compound; space group; case; functional; remark; formation energy [eV]
ZrTiCu2Si4; P4mm, #99; V_Zr^{0} center, 32-atom cell, from the pure elements; HSE06; doubtful: it includes the strain energy of another functional's geometry; 4.9
Zr6CN; P-31c, #163; V_N^{0} center, 32-atom cell, from the pure elements; r2SCAN; -; 4.2
Ca4RhPd3; P4/mmm, #123; Rh_Pd^{0} center (site 2 of 3), 32-atom cell, from the pure elements; LDA; doubtful: it includes the strain energy of another functional's geometry; 0.9
Ca3MgAg2; P4/mmm; neutral Ca vacancy (8-fold site), 24-atom cell, from the pure elements; PET-OMAD-S (machine-learned potential); -; 1.5